DFT results

Crystal	Symmetry	Case	experiment	Functional	Remark	E_vac − E_VBM [eV]
(110) CoCaLiH6 surface	F-43m	film thickness 4.7 Å	-	vdW-DF-C09	-	4.51
(010) Na2RbH3 surface	Immm	film thickness 9.5 Å	-	SOGGA	-	3.97
(101) t-HfO2 surface	-	film thickness 8.8 Å	-	r2SCAN+D3(BJ)-ATM	-	7.07
CaFAt	P4/nmm	two-dimensional crystal, thickness of 2 layers	-	vdW-DF2	-	6.00
GaInSe3	C2/m	two-dimensional crystal, layer count 1	-	HSE03	-	6.72
(001) Nb2SnO6 surface	C2/c	film thickness 11.1 Å	-	r2SCAN+D3(BJ)	-	6.88
LaAuO	P4/nmm	(101) surface, 10.6 Å film	-	r2SCAN meta-GGA	-	4.23
(001) Bi2O2Se surface	C2/c	film thickness 5.7 Å	Bi2O2Se (I4/mmm): ionisation energy 5.1 eV (n-type, valence band level)	DFT (PBEsol)	-	5.93
Ag2GeS2Te	Imm2	(100) surface, 6.2 Å film	-	optB88-vdW	-	5.44
(100) Sr2Sb2Te surface	I4/mmm	film thickness 8.6 Å	-	v2-sregTM	-	4.37
(010) HgCu2GeSSe3 surface	Cm	film thickness 4.0 Å	-	HSE06 hybrid DFT	-	6.33
Cd4S3Te	R3m	(11-20) surface, 10.6 Å film	-	DFT (PBEsol)	-	5.44
(100) TeSe5 surface	C2	film thickness 15.8 Å	-	DFT-LDA	-	5.64
(001) Ba7Sb4O surface	C2/m	film thickness 9.7 Å	-	HISS+SOC	-	3.06
Co2TeO3Cl2	P21/m	sheet, 1 layer	-	rVV10	-	6.41
Ge2STe	P21/m	(100) surface, 17.3 Å film	-	LAK	-	4.46
Al2BP3	-	(100)-oriented slab, ca. 7 Å thick, in the ordered crystal's own setting, outermost P sites occupied by N	-	DFT-LDA	-	4.89
PtSnTiS6	Cm	two-dimensional crystal, layer count 1	-	r2SCAN+rVV10	-	6.46
K2TiF5	Immm	(100) surface, 9.9 Å film	-	DFT (PBEsol)	-	1.76
(100) CuLi5O4 surface	P-1	film thickness 9.9 Å	-	r2SCAN meta-GGA	-	4.47
WTe2	-	sulfur atom occupying a tellurium lattice site (S_Te) in a sheet, sublattice concentration 1/24	-	revTPSS	doubtful	4.88
MoW2S4Te2	-	neutral sulfur vacancy (V_S) (site 4 of 4) in a sheet, supercell size: 27 atoms	-	HSEsol	doubtful	4.73
(0001) Bi2Se3 surface	R-3c	film thickness 6.5 Å	-	r2SCAN meta-GGA	-	5.05
ordered SnS1.5Se0.5	Cm	two-dimensional crystal, thickness of 2 layers	-	PBEsol+D3	doubtful	6.40
(010) ScLa3O6 surface	Amm2	film thickness 18.7 Å	-	r2SCAN+D3(BJ)	-	4.90
In2Te3	R-3c	(0001) surface, 10.0 Å film	-	r2SCAN+D3(BJ)	-	5.72
GeTe	R-3m	two-dimensional crystal, layer count 1	-	DFT-LDA	-	4.64
(010) Zn3Mg2SSe4 surface	Cm	film thickness 8.1 Å	-	HSE06 hybrid DFT	-	6.64
InBiSb2Te6	Pm	two-dimensional crystal, thickness of 2 layers	-	r2SCAN+D3(BJ)	doubtful	5.02
(100) SnMgO2 surface	Ama2	film thickness 14.5 Å	-	r2SCAN+rVV10	-	4.61
(11-20) TlAgO2 surface	R-3m	film thickness 8.6 Å	-	BLYP	-	5.11
(11-20) Mg2CaAsSb surface	P3m1	film thickness 6.7 Å	-	r2SCAN meta-GGA	-	4.62